Formula, Space group, Method, Calculated band gap [eV]
Ca2CrF6, P21/c, hybrid DFT (HSE06), 3.98